First-principles data

AlCu₂Ag₂ (space group Imm2, no. 44) (ε_[100] = -2%, uniaxial) was studied in LDA, where its N(E) within ~0.2 eV of E_F equals 0.268 states/eV per atom.